DFT results

1. tetragonal tungsten monoboride: B3LYP isotropic shear modulus 199 GPa, isotropic Young's modulus 500 GPa, isotropic Poisson's ratio 0.257, elastic constant C11 567 GPa, elastic constant C12 230 GPa, elastic constant C13 231 GPa [experiment: WB (β, orthorhombic Bf CrB-type, Cmcm): Young's modulus = 608 GPa]